At the r2SCAN+rVV10 with HSE06 band edges level, Fm-3m NaI(100) on P-3m1 SrMg2N2(0001) shows a barrier height for holes going from NaI to SrMg₂N₂ of -1.93 eV and a barrier height for electrons going from SrMg₂N₂ to NaI of -0.404 eV.
According to r2SCAN+rVV10 with HSE06 band edges, InGaP₂(100) (P4̄m2) [zincblende (110)] on top of CaF₂(110) (Fm3̄m) has a barrier height for holes going from InGaP₂ to CaF₂ of 5.66 eV and a barrier height for electrons going from CaF₂ to InGaP₂ of -2.05 eV.
According to r2SCAN+rVV10, a NiSi(011) (Pnma)/CaH₂(100) (Pnma) stack (remark: this method failed a lab check: work of separation) has an interface separation energy of 1.50 J/m^2.
According to r2SCAN+rVV10 with HSE06 band edges, PtSi(101) (Pnma)/YScO₃(100) (Pnma) (remark: this method failed a lab check: a barrier's change between two metals on one substrate) has an electron barrier height of 2.83 eV and a hole barrier height of 3.47 eV.
According to r2SCAN meta-GGA, a-HfO₂ with a Bi₃Ru metal gate (remark: a learned potential made the glass; this method failed a lab check: effective work function on HfO₂) has an EWF of 4.28 eV.
At the r2SCAN+rVV10 level, P-3m1 Pr2O3(0001) on C2/c LaNbO4(22-1) shows an interface separation energy of 1.81 J/m^2, a minimum distance across the interface d_min of 2.14 Å and an interface dipole barrier of -0.641 eV.
According to r2SCAN+rVV10, a Nb₅B₆(010) (Cmmm)/La₂SiO₅(010) (P2₁/c) stack, coincidence cell 2 (remark: this method failed a lab check: work of separation) has an interface separation energy of 1.45 J/m^2.
According to HSE06 + SOC, the interface of GaAsP (P content 87.5%) with InGaAs (In content 18.75%) (substrate: GaAs(001)) has a barrier height for electrons going from GaAs₀.₁₂₅P₀.₈₇₅ to In₀.₁₈₇₅Ga₀.₈₁₂₅As of -0.272 eV, a barrier height for holes going from GaAs₀.₁₂₅P₀.₈₇₅ to In₀.₁₈₇₅Ga₀.₈₁₂₅As of -0.309 eV, a computed Eg(GaAs₀.₁₂₅P₀.₈₇₅) of 1.61 eV and a computed Eg(In₀.₁₈₇₅Ga₀.₈₁₂₅As) of 1.03 eV.
At the r2SCAN+rVV10 level, a SiO₂(101̄1) (P3₂21)/Li₂PdO₂(001) (Immm) stack, coincidence cell 2 shows an interface separation energy of 1.34 J/m^2, a minimum distance across the interface d_min of 1.62 Å and an interface dipole barrier of 1.99 eV.
According to r2SCAN+rVV10 with HSE06 band edges, ThSe₂(101) (Pnma) on top of Cu₂O(110) (Pn3̄m) has a barrier height for holes going from ThSe₂ to Cu₂O of -0.128 eV and a barrier height for electrons going from Cu₂O to ThSe₂ of -1.03 eV.
At the r2SCAN+rVV10 level, a NdGa₂(0001) (P6/mmm)/SrSiO₃(101̄) (C2/c) stack shows a minimum distance across the interface d_min of 2.55 Å and an interface dipole barrier of 0.985 eV.
According to r2SCAN+rVV10, Fm-3m Cu(111) on P-3m1 CaI2(0001) has a minimum distance across the interface d_min of 2.99 Å and an interface dipole barrier of 1.21 eV.